Computed values

* La₈In₂Bi in No. 12: DFT (r2SCAN) formation energy -0.5 eV/atom
* La₈CoRuPd₂ in No. 10: DFT (r2SCAN) mean Bader basin volume (La) 32.1 Å³, mean Bader basin volume (Co) 28.3 Å³, mean Bader basin volume (Ru) 34.4 Å³, mean Bader basin volume (Pd) 36.4 Å³